Computed values

r2SCAN run on L12 MnNi3 [Pm-3m] finished: density = 8.59 g/cm³, energy above competing phases = -33 meV/atom, cohesive energy = 4.48 eV/atom, states at Fermi level = 0.44 per eV per atom
Boltzmann equation in PET-MAD, on a structure that the potential relaxed and DFT didn't run on HgAs2O6 [P-31m], temperature: 300, grain: 50 finished: mean lattice thermal conductivity at 300 K by the Boltzmann equation in a learned potential = 8.11 W/(m K), lattice thermal conductivity in its best direction at 300 K by the Boltzmann equation in a learned potential = 10.43 W/(m K), lattice thermal conductivity in its worst direction at 300 K by the Boltzmann equation in a learned potential = 3.47 W/(m K), ratio of the best direction's lattice thermal conductivity to the worst's at 300 K by the Boltzmann equation in a learned potential = 3.00, mean lattice thermal conductivity with one isotope of each element at 300 K by the Boltzmann equation in a learned potential = 8.14 W/(m K), mean width of the phonons, as a share of their frequency, at 300 K by the Boltzmann equation in a learned potential = 1.12 %
HSE06 with spin-orbit coupling where it matters, over all directions run on Ge4Te3Se [P2/c] finished: mean electron effective mass = 0.13 m_e
r²SCAN+U run on NaGaMo3O8 [P6_3mc] finished: net magnetic moment = 0.00 μB/atom
HSE06 run on BaAgTiNbO6 [F-43m] finished: volume = 12.4 Å³/atom
r²SCAN with independent particles and HSE06's gap, where absorption reaches 1 per μm run on B6O7N5H11 [P2_1], gap: HSE06, wavelength: 589, thickness: 500 (remark: 0.62 eV above the gap) finished: photon energy at which absorption reaches 1 per μm = 6.97 eV
r2SCAN run on Ba2CdNbO6 [Fm-3m] finished: volume = 14.7 Å³/atom
r²SCAN, for the best-conducting or the mean polarisation run on Ti3Si2N6 [P-3m1] finished: energy of the lowest plasmon for the best-conducting or the mean polarisation = 1.82 eV